- Na$_{6}$CS (#187): PBE (remark: doubtful: it includes the strain energy of another functional's geometry) E$_{f}$ 0.13 eV per atom
- zinc-blende GaAs (F-43m), -1% biaxial strain in the (110) plane: PBE (remark: doubtful: the gap is so narrow that the bands may be inverted) average electron effective mass 0.02 m_e; vs experiment: unstrained GaAs (zincblende, F-43m): electron mass 0.068 m_e (300 K)